Formula  Functional  Interface distance d_int [Å]
Ta(110)/LaScO3(100) interface  r²SCAN+rVV10  1.41
TiAl(101)/baddeleyite-type ZrO2(001) interface  r²SCAN+rVV10  1.36
Sb(0001)/Li-terminated LiAlO2(101) interface  r²SCAN+rVV10  2.45
Co(0001)/AlF3(11−20) interface  r²SCAN+rVV10  2.56
AgMg(110)/BeO(10−10) interface  r²SCAN+rVV10  2.27
Mo(110) on TaN(110) (rock salt structure)  r²SCAN+rVV10  1.99
Ni(001)/rutile-type TiO2(101) interface  r²SCAN+rVV10  1.55
Tl(0001) on ZrO2(−111) (baddeleyite structure)  r²SCAN+rVV10  2.25
Y(0001)/rock salt-type TaN(001) interface  r²SCAN+rVV10  2.29
Al(111)/MgF2(100) interface  r²SCAN+rVV10  2.54
Pd(001)/4H-type SiC(11−20) interface  r²SCAN+rVV10  1.93
Pb(111)/β-silicon nitride-type Si3N4(10−10) interface  r²SCAN+rVV10  2.36